## NaCuF2 (No. 123)
r2SCAN+D3(BJ) results
mean Fermi velocity ⟨vF⟩: 1.728 10⁵ m/s

## Al3P2As (No. 156)
GFN1-xTB (tight binding) results
remark: without LO-TO splitting
highest-frequency Γ mode without LO–TO splitting: 414 cm⁻¹

## Pt2GaBi (No. 59), biaxially strained by -2% in the (001) plane
rev-vdW-DF2 results
atomic volume: 20.3 Å3/atom

## CdHg2Zn3Se6 (No. 8)
PBE+D3 results
calculated direct band gap: 0.145 eV

## FePTe3, 2D form
WC results
remark: doubtful
electron work function: 4.66 eV

## ordered ZnSe0.5Te0.5 (No. 160)
DFT-PBEsol results
modulus of rigidity (Hill average): 25.82 GPa
Young's modulus (Voigt–Reuss–Hill average): 67.22 GPa
C11: 96.28 GPa
C12: 38.71 GPa
C13: 33.64 GPa

## ordered In0.5Ga0.5Se0.5Te0.5 (No. 160), biaxially strained by +0.5% in the (0001) plane
PBE+D3(BJ) results
ΔE vs. the undeformed cell: 0.277 meV per atom
average in-plane stress (tensile positive): 0.359 GPa

## ordered PbHgS1.5Se0.5 (No. 156), at the lattice parameters of Pb2Cd2S3Se
DFT-PBEsol results
calculated band-gap energy: 0.26 eV

## CoPd2Au2Cu (No. 6), (001) biaxial strain, ε∥ = +2%, ε⊥ = 0
DFT-PBE results
net magnetization: 0.38 Bohr magnetons per atom

## ordered W0.75Mo0.25O3 (No. 107), biaxially strained by +1.5% in the (100) plane
DFT-PBE results
remark: doubtful: the gap is so narrow that the bands may be inverted
electron band mass: 0.23 m_0

## VMnP (No. 129)
revTPSS results
remark: doubtful
density of electronic states g(E) within roughly 0.2 eV on either side of the Fermi level: 0.711 states/eV per atom
spin polarisation in the vicinity of the Fermi level: -37.30 %
maximum local spin moment: 1.706 Bohr magnetons

## hafnium disulfide (No. 186)
r2SCAN+rVV10 results
atomic volume: 22.5 Å3/atom